Calculated properties

Crystal & Case & Theory & Remark & Result \\
\hline
4H-polytype SiC(000-1) otherwise covered by H & reaction H2O(g) → OH* + H* (dissociative adsorption) at two neighbouring top atoms (bare C and bare C), 0.98 nm² simulation cell & rev-vdW-DF2//r²SCAN+rVV10 & r2SCAN+rVV10 missed its lab check on barriers; a lower path may exist; a spin crossing wasn't calculated & ΔE‡ (from the adsorbed state) 0.69 eV; ETS relative to separated reactants 0.36 eV; ΔE‡_rev 3.24 eV \\
Si(111) covered by 1 ML Cl (one per top Si atom) & etch step (*Si)2SiCl2 + H(g) → (*Si)SiHCl2 + *Si• (H• breaking the Si-Si back bond; once the site has reacted with 1 Cl2), in-plane supercell area: 1.15 nm2 & rev-vdW-DF2//r²SCAN+rVV10 & r2SCAN+rVV10 missed its lab check on barriers; an adsorbed atom starts beneath the surface; includes the strain of a crowded layer; semilocal DFT tends to lower or remove radicals' barriers; the path was followed in a higher electronic state & barrier height measured from the adsorbed state 0.12 eV; transition state energy with respect to the separated reactants 0.05 eV; maximum energy climb along the reaction path, from any state to a later one 0.12 eV \\